First-principles data

BInO<sub>2</sub> [P2<sub>1</sub>, no. 4] / GGA-PBE / ρ 3.48 g cm⁻³ / energy above the convex hull of competing phases 58 meV atom⁻¹ / atomization energy per atom 5.47 eV per atom
Cl<sub>4</sub>Li<sub>3</sub>Rb [C2/m, no. 12] / r2SCAN+rVV10 / cell volume per atom 23.3 Å³ per atom
stannite Cu<sub>2</sub>GeHgS<sub>4</sub> / r2SCAN with spin-orbit coupling / Rashba parameter at the conduction band minimum (r2SCAN) 0.07 eV Å / α<sub>R</sub> (VBM, r2SCAN) 0.17 eV Å / valley splitting at the valence band maximum (r2SCAN) 0.000 meV
bismuth fluoride [P6<sub>3</sub>/mmc, no. 194] / G0W0 with spin-orbit coupling / theoretical electronic band gap 6.70 eV
Ba<sub>2</sub>IrO<sub>4</sub> [I4/mmm, no. 139] / r²SCAN / smallest eigenvalue of the plasma frequency tensor 0.26 eV / solar absorptance of a flat surface 74 % / luminous transmittance in daylight (200 nm film) 17 %
K<sub>2</sub>LiNbO<sub>4</sub> [P2<sub>1</sub>, no. 4] / G0W0@r2SCAN (with r2SCAN's spin-orbit coupling added) / minimum vertical band gap from one-shot GW with spin-orbit coupling 7.08 eV / theoretical energy difference between the lowest direct and fundamental quasiparticle gaps (G₀W₀ including spin–orbit coupling) 0.05 eV
BaPb2F6 [Immm] / HSE / theoretical minimum direct energy gap 6.30 eV
Os<sub>2</sub>SiV<sub>2</sub>W [P-3m1, no. 164] / r²SCAN / theoretical electronic band gap 0.00 eV
γ-cuprous bromide / r2SCAN+rVV10 / ρ 5.38 g cm⁻³ / energy above the convex hull of competing phases 52 meV atom⁻¹ / atomization energy per atom 3.11 eV per atom [measured: density = 5.05 g/cm³, cohesive energy = 2.9 eV per atom]
Cu<sub>2</sub>Se<sub>3</sub>Si [Imm2, no. 44] / r²SCAN / ρ 5.24 g cm⁻³ / energy above the convex hull of competing phases 25 meV atom⁻¹ / atomization energy per atom 3.69 eV per atom / total DOS at the Fermi energy 0.05 per eV per atom [measured: Cu2Se3Si (β, monoclinic, Cc): density = 5.237 g/cm³ (X-ray density)]
NaTl<sub>3</sub> [Pm-3m, no. 221] / r²SCAN / ΔE<sub>f</sub> -0.09 eV per atom
antimony(III) fluoride [C2, no. 5] / the Bethe-Salpeter equation (on r2SCAN's bands) / S<sub>1</sub> exciton binding energy (BSE) 1.355 eV / energy of the first bright exciton relative to the lowest singlet exciton 0.000 meV / total oscillator strength density of the lowest-lying bright exciton 8.04 per nm³ / lowest bright exciton oscillator strength for optimally polarised light 24.1 per nm³ / exciton singlet–triplet splitting 981.6 meV
CsPSiTe [Cc, no. 9] / r2SCAN+rVV10 / ΔE<sub>f</sub> -0.54 eV per atom
Ge<sub>2</sub>MgTm<sub>2</sub> [P4/mbm, no. 127] / r²SCAN / ρ 7.92 g cm⁻³ / total DOS at the Fermi energy 0.23 per eV per atom
D022 Pt<sub>3</sub>Ta [I4/mmm, no. 139] / r²SCAN / electron-phonon resistivity at 300 K 12.2 micro-ohm cm
IrI2Cl [C2/m] / r2SCAN, of the electrons alone / linear birefringence 0.552 / refractive index n 2.448